According to DFT (r2SCAN), Bi substituting for Sb in In4GaP3Sb2 (F222) (1 in 6) has a lattice constant a of 6.070 Å, a b-axis lattice constant of 6.071 Å, a c lattice constant of 30.59 Å, a mean dopant-site bond length (CN = 4) of 2.827 Å and a volumetric strain based on volume per atom of 0.596 %.